## zinc-blende AlAs in F-43m, +0.75% biaxial strain in the (110) plane
GW (G0W0@HSE06) results
calculated bandgap: 2.3 eV
lab value: unstrained AlAs (zincblende, F-43m): band gap 2.15 eV (300 K, indirect)